1. C4NbTi4 (I4/m): r2SCAN+DMFT at 600 K with a fixed double counting, paramagnetic DMFT gap in the paramagnetic phase 0.0 eV, correlation-induced mass enhancement calculated with DMFT 1.10, γ per formula unit (DMFT) 9.0 mJ/(mol K²), maximum instantaneous local moment along a single axis (DMFT) 1.69 μ_B, largest PM-state long-lived site magnetic moment along one axis calculated with DMFT 0.10 μ_B
2. CoLa8Ni2 (C2/m): r2SCAN+DMFT at 600 K with a fixed double counting, paramagnetic DMFT gap in the paramagnetic phase 0.0 eV, correlation-induced mass enhancement calculated with DMFT 1.00, γ per formula unit (DMFT) 21.3 mJ/(mol K²), maximum instantaneous local moment along a single axis (DMFT) 1.36 μ_B, largest PM-state long-lived site magnetic moment along one axis calculated with DMFT 0.10 μ_B
3. Co4Fe3Ga (P4/mmm): PBEsol+DMFT at 600 K with a fixed double counting, paramagnetic DMFT gap in the paramagnetic phase 0.0 eV, maximum instantaneous local moment along a single axis (DMFT) 2.74 μ_B, largest PM-state long-lived site magnetic moment along one axis calculated with DMFT 2.50 μ_B
4. Cr3GeN (P-421m), double counting: fixed, kelvin: 600: PBEsol+DMFT at 600 K with a fixed double counting, paramagnetic DMFT gap in the paramagnetic phase 0.0 eV, correlation-induced mass enhancement calculated with DMFT 1.50, γ per formula unit (DMFT) 18.3 mJ/(mol K²), largest PM-state long-lived site magnetic moment along one axis calculated with DMFT 0.50 μ_B, maximum instantaneous local moment along a single axis (DMFT) 2.02 μ_B